| Compound | Symmetry | Case | Functional | Remark | Result | lab value |
|---|---|---|---|---|---|---|
| cesium rubidium tantalum oxide Cs2RbTaO8 | I-42m | As_{O} center (7-fold site), 1 of 16 replaced | LDA | doubtful | maximum local spin moment 0.128 Bohr magnetons | - |
| chromium fluoride CrF2 | P2_1/c | (010) facet, film 11.6 angstroms in thickness | SCAN | - | maximum local spin moment 3.800 Bohr magnetons | - |
| nickel gallium sulfide NiGa2S4 | - | free-standing 2D crystal | LDA+U | - | maximum local spin moment 1.515 Bohr magnetons | - |
| MnBiSbTe4 | R3m | sheet, 1 layer | PBE+D3(BJ) | - | maximum local spin moment 4.144 Bohr magnetons | - |
| cadmium manganese telluride Cd2Mn3Te5 | Cm | - | GGA-PBE | not the ground state | maximum local spin moment 4.811 Bohr magnetons | - |
| A15 IrMo3 | - | Co_{Ir} center, 1 of 8 replaced | GGA-PBEsol | doubtful | maximum local spin moment 1.037 Bohr magnetons | - |
| C1b MnNiSb | - | (110) facet, film 6.3 angstroms in thickness | GGA-PBE | - | maximum local spin moment 3.830 Bohr magnetons | - |
| CoAuIn2 | Cmmm | - | LDA | doubtful | maximum local spin moment 0.593 Bohr magnetons | - |
| inverse Heusler AlCoMn2 | F-43m | (110) facet, film 4.0 angstroms in thickness | GGA-PBEsol | - | maximum local spin moment 3.739 Bohr magnetons | - |
| lithium cobalt fluoride LiCoF4 | P2_1/c | (010) facet, film 7.2 angstroms in thickness | WC | not the ground state | maximum local spin moment 2.986 Bohr magnetons | - |
| barium cobalt oxide BaCoO2 | P3_121 | - | HSE06 | - | maximum local spin moment 2.356 Bohr magnetons | - |
| NiPS4 | C2/m | free-standing 2D crystal, number of layers: 1 | HSE06 | - | maximum local spin moment 1.060 Bohr magnetons | - |
| BCa3N3 | P4/mmm | neutral Va_{N} center (5-fold site), 28 atoms/cell | PBE+D4 | - | maximum local spin moment 0.334 Bohr magnetons | - |
| Ni-Fe compound NiFe | P-6m2 | (11-20) facet, film 8.6 angstroms in thickness | GGA-PBEsol | - | maximum local spin moment 2.952 Bohr magnetons | - |
| manganese sulfide MnS | R-3m | - | rSCAN | - | maximum local spin moment 4.220 Bohr magnetons | MnS (α, Fm-3m): ordered moment 5 μB (for Mn, low temperature, neutron diffraction) |
| Ga4Al3As7 | Cm | neutral Al vacancy (site 1 of 3), 42-atom cell | GGA-PBEsol | - | maximum local spin moment 0.110 Bohr magnetons | - |
| Cr2GeSiTe6 | R3 | free-standing 2D crystal, 2 ML | vdW-DF | - | maximum local spin moment 3.392 Bohr magnetons | - |
| hafnium titanium niobium oxide Hf2TiNbO8 | I-4m2 | - | r²SCAN | - | maximum local spin moment 0.558 Bohr magnetons | - |
| scandium vanadium telluride ScVTe10 | Amm2 | free-standing 2D crystal, number of layers: 1 | LDA | - | maximum local spin moment 0.812 Bohr magnetons | - |
| AsMn2PS6 | Cm | - | LDA | - | maximum local spin moment 3.340 Bohr magnetons | - |
| NiBi2TiS6 | R3 | - | PBE+U | not the ground state | maximum local spin moment 1.565 Bohr magnetons | - |
| galena (PbS) | Fm-3m | neutral S-on-Pb antisite, 32-atom cell | GGA-PBEsol | - | maximum local spin moment 0.511 Bohr magnetons | - |
| GaIn2P2Sb | P3m1 | neutral Va_{In} center (next to 1 P and 3 Sb), 24 atoms/cell | PBEsol+D3(BJ) | - | maximum local spin moment 0.076 Bohr magnetons | - |
| aluminum gallium phosphide AlGaP2 | P-4m2 | neutral Ga_{P} center, 32 atoms/cell | GGA-PBE | - | maximum local spin moment 0.314 Bohr magnetons | - |
| manganese platinum telluride MnPtTe2 | P-3m1 | (10-10) facet, film 3.7 angstroms in thickness | GGA-PBE | - | maximum local spin moment 4.338 Bohr magnetons | - |
| sodium iron oxide Na2FeO4 | Cmcm | - | GGA-PBEsol | - | maximum local spin moment 1.216 Bohr magnetons | - |
| vanadium tantalum niobium oxide V2TaNbO8 | C222 | - | GGA-PBE | - | maximum local spin moment 1.757 Bohr magnetons; formation energy referenced to the I-4m2 phases of VNbO4 and VTaO4 1.659 meV atom⁻¹ | - |
| magnesium oxide MgO | - | Bi_{Mg} center, 1 of 16 replaced | mBJ | - | maximum local spin moment 0.308 Bohr magnetons | - |
| titanium oxide Ti3O5 | Cmcm | (001) facet, film 5.0 angstroms in thickness | GGA-PBE | - | maximum local spin moment 0.000 Bohr magnetons | - |
| Y4Sc4Si4O19F | P1 | - | PW91 | - | maximum local spin moment 0.310 Bohr magnetons | - |
| iron antimonide FeSb3 | Im-3 | Ag_{Fe} center, 1 of 8 replaced | GGA-PBEsol | - | maximum local spin moment 0.930 Bohr magnetons | - |
| cadmium cobalt fluoride CdCoF4 | Cmmm | (010) facet, film 3.5 angstroms in thickness | GGA-PBEsol | - | maximum local spin moment 2.722 Bohr magnetons | - |